SiO2/GaN(1-100) interface with a nearby nitrogen vacancy, in GaN, 1.8 Å from interface 2, bonded to 4 Ga atoms; TASK (remark: one site in one model; shallow levels aren't counted; the defect moves or rebonds away from this site; a charge may be bound only by the small cell); charge state with minimum formation energy at the GaN VBM 3 e